At the r2SCAN+rVV10 level, the reaction Sn (adatom) + Al (top layer) → Sn (top layer) + Al (adatom) (incorporation of an adatom) on AlAs(110) (clean surface) (calculated in a cell of 1.36 square nanometers) (remark: not checked against measurements) shows an incorporation energy (negative = favorable) of 0.40 eV.
At the ωB97M-V//r2SCAN+rVV10 level, the reaction Zn (adatom) + Ga (top layer) → Zn (top layer) + Ga (adatom) (incorporation of an adatom) on clean GaAs(110) (1.35 nm² cell) (remark: not checked against measurements) shows a ΔE_inc (negative if favourable) of -0.23 eV.
At the r2SCAN+rVV10 level, the reaction Zn (adatom) + Al (top layer) → Zn (top layer) + Al (adatom) (incorporation of an adatom) on AlAs(110) (clean surface) (calculated in a cell of 1.36 square nanometers) (remark: not checked against measurements) shows an incorporation energy (negative = favorable) of 0.14 eV.